AgZnAlTe3 (space group Cm) was studied in r2SCAN+rVV10, where its formation energy equals -0.43 eV/atom.
Li12Mo5PoO24 (space group P1) was studied in HSE06, where its formation energy equals -2.02 eV/atom.